* tetragonal NaAcCd2O4 (I4/mmm, No. 139): DFT-r2SCAN effective mass of electrons in the (001) plane 0.19 mₑ, electron effective mass along the c axis 0.18 mₑ
* Cs3Tl2PuO6 (C2/m): DFT-r2SCAN electron mass 8° off the a-axis 2.9 mₑ, electron effective mass m_e* at 8° from the (001) normal 6.9 mₑ